Simulation summary

hexagonal RuN3O3I (P63mc) (using the RuN3O3Br cell parameters) was studied in HSE06+D3 (remark: doubtful), where its directionally averaged hole effective mass (harmonic mean) equals 2.765 m0.

cubic Au2CoSn (F-43m) was studied in SCAN (remark: doubtful: it includes the strain energy of another functional's geometry), where its E_form equals 0.07 eV atom⁻¹.

hexagonal MnWN2 (P63/mmc) was studied in DFT-r2SCAN, where its DOS near EF (about ±0.2 eV) equals 0.151 states/eV per atom and its largest on-site spin moment equals 4.239 μ_B.

Within DFT-r2SCAN, triclinic Rh8Al5Ga3 (P1) (P1 atomic arrangement with 58% mixed pairs) is found to have a V/N of 13.8 Å3/atom.

Within GFN1-xTB (tight binding), trigonal Sn4Si3Ge (P3m1) (under biaxial strain of -0.75% in the (0001) plane) is found to have a V/N of 27.3 Å3/atom.

Within TASK, rhombohedral CdHg3MgTe5 (R3m) (P = 4.5 GPa) is found to have a calculated bandgap of 0.64 eV.

Within DFT-PBEsol, a freestanding sheet of Sb4S3Se3 (in-plane εxx = εyy = +4%) (remark: doubtful) is found to have an ionization energy of 5.66 eV.

Within DFT-PBEsol, orthorhombic Cr3CP (Cmcm) (spins antiparallel between neighbouring (100) planes) is found to have a ρ_calc of 6.496 g/cm^3 and a mean nearest-neighbor separation of 1.999 Å.